Simulation summary

α-cristobalite SiO2(101) with 4.9 NH2 per nm², etch step (*O)2Si(OH)2 + H2O(g) → (*O)Si(OH)3 + *OH (H2O breaking the Si-O back bond, with a neighbouring group of the surface as the proton's relay; once the site has reacted with 1 H2O), cell area 1.63 nm² | r2SCAN+rVV10 (remark: the surface is metastable, as it has a lower form) | slab HOMO energy vs. vacuum before the reaction step: -6.30 eV | LUMO level of the slab before the etch step (E_vac = 0): -0.76 eV | change in outward dipole moment per cell from the initial surface to the adsorbed products: -0.13 e Å